Cd3ZnTe2S2 (Pmm2, orthorhombic) was studied in vdW-DF-cx, where its hole mass (harmonic mean over directions) equals 0.188 m_e and its highest zone-centre vibration of the computed cell equals 283.2 cm⁻¹.
Within DFT (r2SCAN), Cs2Ca2Br5Cl (Amm2, orthorhombic) (remark: doubtful) is found to have a hole mass (harmonic mean over directions) of 1.559 m_e.
Within DFT-PBEsol, LiLaSe2 (P-3m1) is found to have a hole mass (harmonic mean over directions) of 0.573 m_e, a shear modulus (Hill average) of 17.06 GPa, a Young's modulus (Hill average) of 44.00 GPa, an elastic constant C11 of 78.65 GPa and an elastic constant C12 of 26.94 GPa.
Within TASK, MgLu2O4 (Fd-3m, cubic) is found to have a hole mass (harmonic mean over directions) of 1.341 m_e.